Computed values

When Ac4N2O2BrCl [C222] is calculated with r²SCAN, the mean Cl–neighbor distance (22 nearest neighbors) is 4.015 Å.